With r2SCAN, we obtain for a thin (110)-oriented layer of InMnI3 (approximately 8 Å thick, indexed in the ordered unit cell, with Br on the outermost I sites) an ionization energy of 5.96 eV.
With HSE12, we obtain for a sheet of ZrSe2Cl2 (space group C2/m) (2 layers) an ionization energy of 6.58 eV.
With PBEsol, we obtain for the Se_Pt^0 defect in a sheet of HfSnPtSe6 (36-atom host supercell) an ionization energy of 5.79 eV.
With r2SCAN+D3(BJ), we obtain for a (11-20) slab of ordered In0.75Ga0.25As0.25Sb0.75 (space group #160) (t_film = 8.9 Å) an ionization energy of 4.87 eV.
Calculations on a sheet of RhSbSe4 (space group C2/m) (3 layers) with r2SCAN yield an ionization energy of 5.75 eV.
With HSE06, we obtain for a (100) slab of ordered In0.8Ga0.2As0.4Sb0.6 (space group #119) (t_film = 6.7 Å) an ionization energy of 4.83 eV.
Calculations on the (10-11) surface of MgHfO3 (space group R-3) (8.7 Å film) with mTASK yield an ionization energy of 6.30 eV.
Calculations on a (11-20) slab of ordered MgSe0.5Te0.5 (space group #166) (t_film = 10.0 Å) with HSE06 yield an ionization energy of 5.13 eV.
With HSE06, we obtain for a (100) slab of Pb3S2Se (space group #71) (t_film = 10.5 Å) an ionization energy of 4.57 eV.
Calculations on a (010) slab of SnSi8C (space group #8) (t_film = 3.7 Å) with r2SCAN yield an ionization energy of 5.31 eV.
With optB88-vdW, we obtain for a (001) slab of CsAuSe2S (space group #15) (t_film = 7.0 Å) an ionization energy of 4.97 eV.
With HSE06, we obtain for a (001) slab of Pb2SnS3 (space group #59) (t_film = 11.8 Å) an ionization energy of 4.46 eV.
With LDA, we obtain for a (110) slab of wolframite-type scandium orthotantalate (t_film = 11.0 Å) an ionization energy of 6.68 eV.
Calculations on a (100) slab of ordered InP0.4As0.6 (space group #5) (t_film = 19.0 Å) with HISS yield an ionization energy of 5.10 eV.
Calculations on a (110) slab of germanium ditelluride (space group #122) (t_film = 10.3 Å) with LDA yield an ionization energy of 5.24 eV.
Calculations on a (100) slab of NaLi2CrO4 (space group #121) (t_film = 12.5 Å) with HISS (remark: doubtful: this k-mesh is coarse for a metal) yield an ionization energy of 7.40 eV.
Calculations on a (010) slab of ordered Mg0.5Zn0.5Se (space group #26) (t_film = 7.1 Å) with r2SCAN+D3(BJ)+SOC yield an ionization energy of 6.15 eV.
Calculations on the (10-10) surface of PbSe (space group P63/mmc) (10.9 Å film) with PBEsol yield an ionization energy of 4.50 eV.
With optB88-vdW, we obtain for the (010) surface of RbInP (space group C2/m) (6.2 Å film) an ionization energy of 2.98 eV.
Calculations on a (100) slab of Al3PAs2 (space group #5) (t_film = 17.8 Å) with r2SCAN+rVV10 yield an ionization energy of 5.70 eV.
Calculations on the (100) surface of InGa2As2Sb (space group Imm2) (4.2 Å film) with r2SCAN yield an ionization energy of 5.24 eV.
Calculations on a (11-20) slab of ordered Mg0.4Cd0.6Se0.6Te0.4 (space group #160) (t_film = 4.4 Å) with TM yield an ionization energy of 5.85 eV.
Calculations on a (001) slab of potassium monouranate (space group #139) (t_film = 19.8 Å) with r2SCAN yield an ionization energy of 4.17 eV.
Calculations on a (0001) slab of trilithium arsenide (space group #194) (t_film = 3.9 Å) with TASK yield an ionization energy of 2.59 eV.